First-principles data

* orthorhombic Co5 Fe1 Ga6 [Immm]: HISS DOS near E$_{F}$ (about ±0.4 eV) 0.136 states/eV per atom
* tetragonal Ag3 Sc2 [I4/mmm], Cu$_{\mathrm{Ag}}$ defect (next to 9 Ag and 5 Sc), 1-in-15 replacement: HSE06 DOS near E$_{F}$ (about ±0.4 eV) 0.477 states/eV per atom